* amorphous carbon-doped silicon oxide (SiCOH) with a methyl/Si molar ratio of one third (represented by Si₃₀C₁₀O₅₅H₃₀), reaction Si-CH3 + NH3 → Si-NH2 + CH4 of one molecule with one Si-CH3 bond, minimum encountered when sampling such bonds: rev-vdW-DF2 on r2SCAN+rVV10 geometries (remark: the same calculation in r2SCAN+rVV10 missed its lab check on reaction energies; the glass is a bond-switching model) E(reacted glass) + E(gas-phase by-product) − E(pristine glass) − E(gas-phase reactant) -0.80 eV
* elementary step CH₃OH* + Cl* → CH₃O* + HCl* on Ru(0001): r2SCAN+rVV10//rev-vdW-DF2 (remark: not checked against measurements) reaction energy at infinite separation of the adsorbed species 1.42 eV